Simulation summary

Calculations on the Ti–vacancy complex (Ti_Hf–V_O) in m-hafnia (charge -2, spin 1, on the O site with 4 Hf at a mean 2.20 Å, about C1 symmetry, nucleus: Hf with 7 O at 2.07 to 2.26 Å, 3.39 Å from the atom with the most spin) with PBEsol on HSE06 geometries (remark: hardly checked against measurements for such a metal; the isotropic part lacks core polarization) yield a Hf-177 isotropic HFCC of 6.46 MHz and a ¹⁷⁷Hf anisotropic hyperfine parameter b (A∥ = a + 2b) of -0.23 MHz.